{"compound": "MgO", "space_group": "Fm-3m", "system": "Cu at the Mg position (Cu_Mg), N_defect = 1e20 cm^-3, charge state -1, free-carrier scattering omitted", "method": "PBEsol (partly with r²SCAN force constants) + T-matrix and Boltzmann transport", "remark": "the same calculation in r2SCAN missed its lab check on dopants that give free carriers; the defect's scattering is probably a little low", "lattice thermal conductivity κL at 300 K for a boundary mean free path of 20 nm [W/(m·K)]": 17.7, "lattice thermal conductivity κL at 300 K for a boundary mean free path of 100 nm [W/(m·K)]": 27.8, "lattice thermal conductivity κL at 300 K for a boundary mean free path of 1000 nm [W/(m·K)]": 35.9}
{"compound": "4H-SiC", "system": "Ga at the C position (Ga_C), 4H phase, 1×10²⁰ defects/cm³ on C h sites, +1 charge state, spin moment 2 μB each, excluding scattering by free carriers, isotropic average", "method": "HSE06 (partly with r²SCAN force constants) + T-matrix and Boltzmann transport", "remark": "the same calculation in r2SCAN missed its lab check on dopants that give free carriers; the defect's scattering is probably a little low; leaves out scattering by the defect's spin or reorientation; from a small supercell, whose images affect the defect strongly", "lattice thermal conductivity κL at 300 K including only the force-constant perturbation of the defect [W/(m·K)]": 187}
{"compound": "zinc-blende Ge0.5Si0.5", "space_group": "F-43m", "system": "La at the Ge position (La_Ge), off-center lanthanum in the -1 charge state, interstitial-like with an adjacent vacancy, ordered host model, no scattering by free electrons or holes", "method": "HSE06 (partly with r²SCAN force constants) + T-matrix and Boltzmann transport", "remark": "the same calculation in r2SCAN missed its lab check on dopants that give free carriers; rough, as it's largely extrapolated to long waves; from a small supercell, whose images affect the defect strongly; the real, disordered material conducts heat much less well; rough, as an atom is too loosely held to be harmonic", "phonon thermal conductivity at 300 K and a defect density of 1 × 10²¹ cm⁻³ [W/(m·K)]": 6.86}
{"compound": "zinc-blende InP", "space_group": "F-43m", "system": "Ca at the In position (Ca_In), N_defect = 1e20 cm^-3, charge state -1, free-carrier scattering omitted", "method": "r²SCAN + T-matrix and Boltzmann transport", "remark": "this method missed its lab check on dopants that give free carriers; the defect's scattering is probably a little low", "lattice thermal conductivity κL at 300 K including only the force-constant perturbation of the defect [W/(m·K)]": 23.6}